## transition state of the gas-phase ligand metathesis of IrCl(CO)3 with Si2H6 yielding IrH(CO)3 and SiH3SiH2Cl, singlet PES, step 1/2
ωB97X-D3(BJ) results
Ir-Cl distance (bond that the reaction breaks): 2.43 Å
Ir-Cl Mayer bond order (bond that the reaction breaks): 0.61
Si-H distance (bond that the reaction breaks): 1.69 Å
Si-H Mayer bond order (bond that the reaction breaks): 0.61
Ir-H distance (bond that the reaction forms): 1.70 Å
Ir-H Mayer bond order (bond that the reaction forms): 0.37